Pb2Ni9Ge in P-3m1 was studied in r²SCAN+rVV10 (remark: doubtful: it includes the strain energy of another functional's geometry), where its ΔH_mix relative to Ni3Ge (Pm-3m) and Ni3Pb (Pm-3m) equals 26.81 meV/atom.